Within HSE06, HgTe₃Zn₂(010) surface in Imm2, no. 44 (film thickness 19.7 Å) is found to have an electron affinity (EA) of 3.8 eV. Within PBEsol, a neutral Al vacancy (site 8 of 9) in Pt4NiCuAl9 in Cm (45-atom cell, from the pure elements) (remark: doubtful) is found to have a formation energy E_f of 2.1 eV. Within PET-MAD-S 1.6 (machine-learned potential), the point defect V_Zn⁰ (next to 8 Sc and 6 Zn) in Sc₄SiZn₃ in R-3m, no. 166 (32-atom supercell, referenced to the pure elements) is found to have a formation energy E_f of 1.7 eV. A 2D slab of F₁₂NiV₂ in P-1, no. 2 (2-layer-thick film) was studied in r²SCAN (remark: doubtful), where its harmonic mean of the directional hole effective masses equals 8.235 m0.